Calculated properties

## B at the Σ5 (210)[001] symmetric tilt grain boundary in fcc Au, most stable site, one solute atom per 0.76 nm²
r2SCAN meta-GGA results
shortest B–Au interatomic distance involving the solute: 2.18 angstrom
Bader charge on the B solute atom: 0.42 e
Voronoi volume of the B solute: 11.4 Å³